Computed values

DFT (PBEsol) run on Ga₂Li₅NaZn (Cm, no. 8) finished: volume = 19 Å³/atom
r2SCAN meta-GGA run on CuSn₄ (Ccce, no. 68) finished: volume = 24 Å³/atom
PET-MAD-S 1.6+D3(BJ) (machine-learned potential) run on Hf₂S₃Se₃ (Pm, no. 6) finished: volume = 22 Å³/atom
DFT (PBEsol) run on Ga5Sb4As (Cm) finished: volume = 27 Å³/atom